Calculated properties

| formula | case | theory | remark | energy of the heaped or upright form less the flat-lying form [eV] |
|---|---|---|---|---|
| Rh_4 on clean TiN(100) | without surface reaction | PBEsol | the same calculation in r2SCAN+rVV10 missed its lab check | -0.15 |
| Ni_2 cluster on α-cristobalite SiO2(101) with 4.9 single silanols per nm² | without surface reaction | rev-vdW-DF2 | the same calculation in r2SCAN+rVV10 missed its lab check; may include a change of the surface itself; rests on an intact structure that is metastable against reacting with the surface | -0.16 |
| Sb_5 cluster on Si(111):H with each top-layer Si atom bonded to one H | without surface reaction | PBEsol | the same calculation in r2SCAN+rVV10 missed its lab check; rests on an intact structure that is metastable against reacting with the surface | -1.03 |
| cluster of 4 Ni atoms on the bare (0001) surface of α-Al2O3 | without surface reaction | PBEsol | the same calculation in r2SCAN+rVV10 missed its lab check; the flat form isn't level | 0.35 |